{"compound": "WS2", "system": "recoiling W atom, 2H polytype, bonded to 6 S, 150-atom cell at 0 K, at r2SCAN+rVV10's lattice, kicked about 3° off [0001], 48° from pointing at a bonded neighbour, on a line that passes 0.2 Å from the S atom 4.7 Å ahead, one trajectory after a recoil of 15.7 eV", "method": "PBEsol on r2SCAN geometries", "remark": "not checked against measurements; run without spin, though a magnetic state lies lower", "stored energy E_stored of the displacement damage after structural relaxation [eV]": 8.10}
{"compound": "rutile TiO2 with 1 In for Ti and 1 V for Ti in 16 formula units", "system": "lowest arrangement found, stress-free, space group Cm, the ideal rutile cell's axes a ≤ b", "method": "PBEsol", "remark": "not checked against measurements; the cell is polar, so this may be a frozen ferroelectric's response; undoped rutile TiO2 comes out much too soft; includes local shifts around the defects", "polarization P from ionic displacements and formal charges [μC cm⁻²]": 17.6}
{"compound": "amorphous In-Ga oxide (In:Ga = 1:5)", "system": "In atom (neighbours O at 2.06, 2.13 and 2.19 Å; nearest metal Ga at 3.12 Å; 2.06 Å from the defect) with the most spin in its sphere at an O vacancy (charge +1; the missing O was bonded to 1 In and 2 Ga; nearest metals In at 2.1 Å, Ga at 2.2 Å, Ga at 2.4 Å, Ga at 2.8 Å and Ga at 2.8 Å)", "method": "LAK on r2SCAN geometries", "remark": "a learned potential made the glass; this form is never the stable one in HSE06", "s-projected atomic spin population (PAW sphere) [electrons]": 0.218, "p-orbital spin population in the atom's PAW sphere [electrons]": 0.082, "net spin of d character in the atom's projector augmented-wave sphere [electrons]": 0.000}
{"compound": "bare Cu(111)", "system": "C atom (bonded to 3 F and I) of intact adsorbed CF3I, coverage 1.14 per nm²", "method": "RPBE ΔSCF on r2SCAN+rVV10 geometries", "remark": "not checked against measurements", "C 1s CLS (reference: C bonded to 3 F and I in CF₃I gas, WF of the adsorbate-free surface added) [eV]": -4.59}